{"compound": "Pt(110)/P21/c-ZrO2(001)/Pt(110) heterostructure in short circuit", "system": "8 cation planes thick, clamped to the polar phase's lattice, twofold axis a along the polar phase's long axis, fcc Pt strained to fit the film, abrupt single-domain model, at the wider of its two interfaces", "method": "r2SCAN+rVV10", "remark": "not checked against measurements; the electrode is strained by up to 5.3%; an electrode reconstructed; the film reconstructed here", "N_contacts/A for O(film)–Pt(electrode) [per nm²]": 7.5, "d_min(O_film–Pt_electrode) [Å]": 2.04, "mean contact distance between the film's oxygen and the electrode's platinum atoms [Å]": 2.12, "N_contacts/A for Zr(film)–Pt(electrode) [per nm²]": 17.5, "d_min(Zr_film–Pt_electrode) [Å]": 2.68, "mean contact distance between the film's zirconium and the electrode's platinum atoms [Å]": 3.17}